Calculated properties

When Al6IrLa [P4/mmm] is calculated with LDA, the DOS near EF (about ±0.2 eV) is 0.348 states/eV per atom.

We ran r²SCAN on Zr6Ge2N [P-31m] and found that its DOS near EF (about ±0.2 eV) is 0.723 states/eV per atom.